Within transition-state theory on ωB97M-V//r2SCAN+rVV10, the reaction MoOCl3* + H2 → MoHCl3(OH)* on AlN(0001) with every outermost Al atom capped by NH$_{2}$ or NH$_{3}$ in a 3:1 ratio, after MoOCl$_{4}$ reacts at N-H* to give N-MoOCl$_{3}$* and HCl (surface cell area 1.00 nm², p = 10 Pa) (remark: not checked against measurements; the polar slab has an unscreened field; the precursor's own reaction is doubtful; with estimated vibrations) is found to have a log10 k$_{fwd}$ (k$_{fwd}$ in s⁻¹, adsorbed reactant) at 250 °C of -10.0. Dicarbonyl(cyclopentadienyl)cobalt adsorbed on a full inhibitor layer of aniline (bound by aniline → C6H6N* + ½ H2; 5.4 per nm²) on clean Cu(111) (cell footprint 1.48 nm²) was studied in optB88-vdW//r2SCAN+rVV10 (remark: not checked against measurements), where its adsorption energy for molecular (undissociated) adsorption, negative if favourable equals -0.53 eV. The reaction O-H* + InMe3 → O-InMe2* + CH4 (InMe3 = trimethylindium) at a full inhibitor layer of (dimethylamino)trimethylsilane (bound by SiMe3(NMe2) + H* → SiC3H9* + C2H7N; 2.7 per nm²) on amorphous Al$_{2}$O$_{3}$ with 7.2 OH per 100 Å² of surface (cell footprint 1.11 nm²) was studied in rev-vdW-DF2//r2SCAN+rVV10 (remark: not checked against measurements; from a constrained structure, not a true saddle; one patch of a glass that a learned potential made; the slab has a lower form), where its ΔE‡ relative to the separated reactants equals 0.63 eV, its ΔE‡ (from the adsorbed state) equals 1.23 eV and its transition-state energy difference between the inhibited and uninhibited surfaces (inhibited − uninhibited, each at its best site) equals 1.32 eV. Within optB88-vdW//r2SCAN+rVV10, the reaction Mo(cht)(CO)3 → Mo(cht)(CO)2* + CO* (Mo(cht)(CO)3 = tricarbonyl(cycloheptatriene)molybdenum) at a full inhibitor layer of ethanol (bound by EtOH → C2H5O* + ½ H2; 6.7 per nm²), less one molecule per cell, on clean W(110) (cell footprint 1.48 nm²) (remark: not checked against measurements; a higher saddle may lie on the way; a spectator ligand has slipped on or left its metal; from a constrained structure, not a true saddle; the reference layer relaxed to a lower form) is found to have a ΔE‡ relative to the separated reactants of 1.96 eV, a ΔE‡ (from the adsorbed state) of 2.48 eV and a transition-state energy difference between the inhibited and uninhibited surfaces (inhibited − uninhibited, each at its best site) of 6.78 eV. The reaction O-H* + MoO2Cl2 → O-MoO2Cl* + HCl at a full inhibitor layer of octylphosphonic acid (bound by OctPO3H2 + OH* → PC8H18O3* + H2O; 4.1 per nm²), less one molecule per cell, on amorphous SiO$_{2}$ with 4.1 OH per 100 Å² of surface (cell footprint 1.45 nm²) was studied in r2SCAN+rVV10 (remark: not checked against measurements; one patch of a glass that a learned potential made; the reference layer relaxed to a lower form; the slab has a lower form; the top may be a constrained point on the way into the layer), where its ΔE‡ relative to the separated reactants equals -0.25 eV. Within transition-state theory on r2SCAN+rVV10, MoCl5 adsorbed on (2×1)-reconstructed Si(100) with each dimer capped by one NH$_{2}$ and one H (NH$_{2}$ groups all on the same side of the row) (cell footprint 1.18 nm²) (remark: not checked against measurements; includes a rearrangement of the surface; the adsorbed molecule has a nearly broken bond) is found to have an Arrhenius activation energy for molecular desorption (250 °C) of 2.11 eV, a log10 of the prefactor of molecular desorption in s⁻¹ at 250 °C of 17.8, a lg(k$_{des}$/s⁻¹), molecular desorption, T = 150 °C of -7.3, a lg(k$_{des}$/s⁻¹), molecular desorption, T = 250 °C of -2.5, a lg(k$_{des}$/s⁻¹), molecular desorption, T = 350 °C of 0.7 and a lg(k$_{des}$/s⁻¹), molecular desorption, T = 450 °C of 3.1. Within r2SCAN+rVV10, the reaction Ru(cymene)(C6H7)* + H2 → Ru(C6H7)(H2)* + cymene (with the co-reactant's H-H bond parted) on Cu2O(100) with 5.6 bridging OH per nm² (a model of copper's native oxide), carrying the product of Ru(cymene)(chd) → C16H21Ru* + H* (by C-H scission, and then H2O leaves to the gas, taking the surface's OH with it) (1.43 nm² cell) (remark: not checked against measurements; a lower path may exist; from a constrained structure, not a true saddle; the precursor's own reaction is doubtful) is found to have a ΔE‡ relative to the separated reactants of 1.46 eV. Within transition-state theory on rev-vdW-DF2//r2SCAN+rVV10, the reaction Mo(C6H6)(C6H6·H)* + H2 → Mo(C6H6·H)(H2)* + C6H6 (with the co-reactant's H-H bond parted) on β-Si3N4(0001) with 6.0 OH and 6.0 NH per nm², carrying the product of O-H* + Mo(C6H6)2 → O-Mo(C6H6)(C6H6·H)* (surface cell area 1.50 nm², p = 10 Pa) (remark: not checked against measurements; a lower path may exist; a structure isn't fully relaxed; its electronic state is in doubt; the saddle may be that of another motion; the slab has a lower form) is found to have a log10 of the net turnover frequency in s⁻¹ at 150 °C, neglecting competing reactions of -7.3, a log10 of the net turnover frequency in s⁻¹ at 250 °C, neglecting competing reactions of -5.0, a log10 of the net turnover frequency in s⁻¹ at 350 °C, neglecting competing reactions of -3.5 and a log10 of the net turnover frequency in s⁻¹ at 450 °C, neglecting competing reactions of -2.4. Within transition-state theory on optB88-vdW//r2SCAN+rVV10, the reaction [C2F3O2]* + Mo(CO)6 → [C2F3O2]Mo(CO)5* + CO at a full inhibitor layer of CF3COOH (bound by CF3COOH → C2O2F3* + ½ H2; 5.6 per nm²), less one molecule per cell, on pristine (100) surface of TiN (surface cell area 1.78 nm², p = 10 Pa) (remark: not checked against measurements; from a constrained structure, not a true saddle; the final products' energy is unknown; with estimated vibrations) is found to have a log10 of the net turnover frequency in s⁻¹ at 150 °C, neglecting competing reactions of -51.8, a log10 of the net turnover frequency in s⁻¹ at 250 °C, neglecting competing reactions of -42.3 and a log10 of the net turnover frequency in s⁻¹ at 350 °C, neglecting competing reactions of -35.8. MoOCl4 adsorbed on clean Ru(10-10) (surface cell area 0.92 nm², p = 10 Pa) was studied in transition-state theory on r2SCAN+rVV10 (remark: a bond of the adsorbed molecule is much longer than in the gas; r2SCAN+rVV10's magnetism here may be an artefact), where its common logarithm of the fraction of sites occupied by the intact molecule at equilibrium at 250 °C, disregarding reactions equals 0.0. Within rev-vdW-DF2//r2SCAN+rVV10, the reaction C11H19O2* + H2 → Hthd + H* at a full inhibitor layer of 2,2,6,6-tetramethyl-3,5-heptanedione (enol) (bound by Hthd → C11H19O2* + ½ H2; 1.3 per nm²) on clean Mo(110) (cell footprint 1.54 nm²) (remark: r2SCAN+rVV10 missed its lab check on layers' densities and losses; a bond of the adsorbed molecule is much longer than in the gas; a higher saddle may lie on the way) is found to have a ΔE‡ (from the adsorbed state) of 1.08 eV. Within transition-state theory on r2SCAN+rVV10, MoCl5 adsorbed on a full inhibitor layer of ethanol (bound by EtOH + OH* → C2H5O* + H2O; 4.7 per nm²), less one molecule per cell, on amorphous Ta$_{2}$O$_{5}$ with 4.7 OH per 100 Å² of surface (surface cell area 1.27 nm², p = 10 Pa) (remark: not checked against measurements; it binds more strongly between the inhibitors; one patch of a glass that a learned potential made; rates may be too high at low temperature; the slab has a lower form; with estimated vibrations) is found to have a common logarithm of the fraction of sites occupied by the intact molecule at equilibrium at 400 °C, disregarding reactions of -3.9.